DFT results

Li₂CaZrO₄ [No. 164] by PBE+D3(BJ) (remark: doubtful) => electron effective mass 2.41 m_e
ordered MgS₀.₇₅Te₀.₂₅ [No. 6], +0.75% uniaxial strain along [010] by PW91 => electron effective mass 0.23 m_e
chalcopyrite ZnGeP2 [I-42d], -3% biaxial strain in the (001) plane, other dimensions held by DFT-PBE => electron effective mass 0.34 m_e
SiO₂ [No. 180], +0.5% uniaxial strain along [1-100] by DFT-PBE => electron effective mass 0.52 m_e [lab value: SiO2 (amorphous): electron mass 0.5 m_e (film, tunnelling effective mass, thermally grown thin oxide, Fowler-Nordheim tunnelling)]